Simulation summary

compound	space group	case	functional	result
CrV₂Si₆	C222	+1% (100) biaxial strain	OFR2	density of states within about 0.2 eV of the Fermi level 0.585 states/eV per atom
NiAs-type NbS	-	-	DFT-LDA	density of states within about 0.2 eV of the Fermi level 0.688 states/eV per atom; mean Fermi velocity 5.056 10⁵ m/s